Simulation summary

[PBE] GaScO₃ (#12): ρ_calc = 4.738 g/cm³, mean nearest-neighbor separation = 1.971 Å, a-axis lattice constant = 11.19 Å, b = 3.113 Å, cell length c = 6.789 Å, conventional unit-cell parameter β = 105.4 deg
[PBEsol] Cd₄SSe₂Te (#25), -1% uniaxial strain along [010]: strain energy = 0.481 meV/atom, uniaxial stress σ (positive in tension) = -0.450 GPa
[WC] LuY₂LaO₆ (#156) (remark: doubtful): hole eff. mass (directional harmonic avg.) = 1.297 m0
[PBE] AlNi₁₂Pt₃ (#123): enthalpy of formation = -0.2 eV atom⁻¹